When an isolated Pd atom on the clean (10-10) surface of wurtzite-phase ZnO is calculated with r2SCAN+rVV10, the adatom–O bond length (shortest) at the lowest-barrier diffusion transition state is 2.45 Å, the height above the topmost atom of the clean surface at the saddle point of the lowest-barrier hop is 1.34 Å, the q_Bader at the saddle point of the easiest hop is 0.08 e and the size of the adatom's Hirshfeld spin moment at the activated state of the easiest hop is 0.00 μB.